Computed values

crystal; symmetry; functional; result
SrCoIrB2; #119; r²SCAN; "unscreened free-carrier plasma energy ħω_p 2.16 eV; lowest bare plasma energy over all polarisations 1.79 eV; lowest plasmon excitation energy 14.08 eV; total solar absorptance of an opaque surface 57 %; T_vis of a 10 nm film 38 %; hyperbolic window width 0.00 eV"
Cs3SrCr2Br9; P-3m1; r2SCAN+U+rVV10; volume 33.0 Å3/atom